Simulation summary

Task: estimate the r2SCAN result for V₃B₄ (vanadium boride) in P-4m2, tetragonal.
Answer: bulk modulus 295 GPa

Q: What does r2SCAN give for Y₃Cu₂AuTe₆ (yttrium copper gold telluride) in P31m, trigonal?
A: The bulk modulus is 54 GPa.

Q: What does r²SCAN+rVV10 give for Pd₄Cu₃H₃ (palladium copper hydride) in I4mm, tetragonal?
A: The bulk modulus is 177 GPa.

Task: estimate the r2SCAN result for La4 O7 Se2 in P-1, triclinic.
Answer: bulk modulus 74 GPa

Task: estimate the PBEsol result for the Li-Hg-Bi compound Li₃Hg₅Bi in P-62m, hexagonal.
Answer: bulk modulus 39 GPa

Task: estimate the r²SCAN+rVV10 result for Cr1 H2 O4 V1 in P2₁/c, monoclinic.
Answer: bulk modulus 195 GPa

Task: estimate the r2SCAN result for PtGaO₂ (platinum gallium oxide) in P6₃/mmc, hexagonal.
Answer: bulk modulus 220 GPa

Task: estimate the r²SCAN+U result for Fe₂VF₆ (iron vanadium fluoride) in P4₂/mnm, tetragonal.
Answer: bulk modulus 107 GPa

Task: estimate the r2SCAN result for GdLuO3 in R-3.
Answer: bulk modulus 150 GPa

Q: What does r²SCAN+rVV10 give for Cu1 Hf1 Ir2 Li1 Sn2 Zr1 in R3m, rhombohedral?
A: The bulk modulus is 168 GPa.

Task: estimate the r2SCAN result for LaCu9Zn4 in I4/mcm.
Answer: bulk modulus 118 GPa

Q: What does r2SCAN give for Ti₃O₅ (titanium oxide) in Cmcm, orthorhombic?
A: The bulk modulus is 195 GPa.

Q: What does r²SCAN+rVV10 give for TbCo3B2 in P6/mmm?
A: The bulk modulus is 214 GPa.

Q: What does r2SCAN give for TiFeB in P-62m?
A: The bulk modulus is 258 GPa.

Task: estimate the r2SCAN result for S2 Sc3 Se1 in Fddd, orthorhombic.
Answer: bulk modulus 98 GPa

Task: estimate the r²SCAN+rVV10 result for Rb₂Sn₂O₃ (rubidium tin oxide) in R-3m, rhombohedral.
Answer: bulk modulus 33 GPa

Q: What does r2SCAN give for MgNi3O7 in P63?
A: The bulk modulus is 118 GPa.

Task: estimate the r2SCAN result for TiNb3 in R-3m.
Answer: bulk modulus 155 GPa

Q: What does r²SCAN+rVV10 give for Ga1 In3 Li1 P3 S1 Te1 in Imm2, orthorhombic?
A: The bulk modulus is 54 GPa.

Task: estimate the r2SCAN result for As3 Au1 Ga1 Li3 Zn1 in C222₁, orthorhombic.
Answer: bulk modulus 63 GPa

When F2 Xe1 (I4/mmm) is measured, the bulk modulus is 9.8 GPa (solid, 298 K).
Task: estimate the r²SCAN+rVV10 result for F2 Xe1 in I4/mmm, tetragonal.
Answer: bulk modulus 17 GPa

Task: estimate the r²SCAN+rVV10 result for Rb₂BaSnTe₄ (rubidium barium tin telluride) in P2₁/c, monoclinic.
Answer: bulk modulus 17 GPa

Q: What does r2SCAN give for ZnMn₃O₇ (zinc manganese oxide) in R-3, rhombohedral?
A: The bulk modulus is 118 GPa.

Task: estimate the r2SCAN result for As1 S1 Sc1 in P3m1, trigonal.
Answer: bulk modulus 39 GPa